amorphous SiO2 with a surface OH density of 4.1 nm⁻², band of the O-H stretch of hydrogen-bonded OH bonded to Si (the higher in wavenumber of 2 such; one mode per cell) at the reacting site before the step O-H* + SiMe2(NMe2)2 → O-SiMe(NMe2)2* + CH4, cell covering 1.5 square nanometres by r2SCAN+rVV10 (remark: such values missed their lab check in r2SCAN+rVV10; one small patch, and a learned potential made the glass; rough for a hydrogen-bonded group) => anharmonic wavenumber estimated from a Morse potential 3388 cm⁻¹
β-Si3N4(0001) with 6.0 NH2 and 6.0 NH per nm², band of the antisymmetric N-H stretch of weakly hydrogen-bonded NH2 bonded to Si (3 modes per cell) at the reacting site before the step N-H* + Si(nPr)Cl3 → N-Si(nPr)Cl2* + HCl, 1.5 nm² cell by r2SCAN+rVV10 (remark: such values missed their lab check in r2SCAN+rVV10; rough for a hydrogen-bonded group) => anharmonic wavenumber estimated from a Morse potential 3441 cm⁻¹